First-principles data

formula	symmetry	system	functional	result
Ba3SrTaNbS9	P3m1	-	PBEsol	reciprocal of the direction-averaged inverse hole effective mass 0.698 mₑ
Al4Ga3As7	R3m	+2.25% shear strain between [1-100] and [0001]	PBE	reciprocal of the direction-averaged inverse hole effective mass 0.156 mₑ; ΔE vs. the undeformed cell 1.352 meV per atom; shear stress 0.819 GPa